Computed values

r2SCAN on r2SCAN+rVV10 geometries predicts that a surface O atom (bonded to Si, and to Si of the adsorbate; 0.4 Å below the adsorbate-free surface's top heavy atom) beside the adsorbed product of the step O-H* + SiMe2(NMe2)2 → O-SiMe(NMe2)2* + CH4 on OH-terminated amorphous SiO₂ (4.1 OH nm⁻²) (surface coverage 0.69 nm⁻²) (remark: one small patch, and a learned potential made the glass; the surface is metastable, as it has a lower form; the product may have lower forms) has a Bader charge of O (ground state) of -1.63 e and a Bader charge of O (with the core hole, counting its charge) of -0.91 e.